DFT-r2SCAN predicts that Ti2Fe3Sn (P63/mmc) has an EFG V_zz (Ti) of -0.76 ×10²¹ V/m², an asymmetry parameter of the electric field gradient at Ti of 0.00, an absolute value of the nuclear quadrupole coupling constant of titanium of 4.52 MHz, a highest Ti NQR frequency of 0.969 MHz, an EFG V_zz (Fe) of -6.43 ×10²¹ V/m² and an asymmetry parameter of the electric field gradient at Fe of 0.33.